DFT results

Sc2Se3, two-dimensional structure, parallel-stacked bilayer, Se on top of Se / HSE06+D3 / electron affinity (EA): 4.68 eV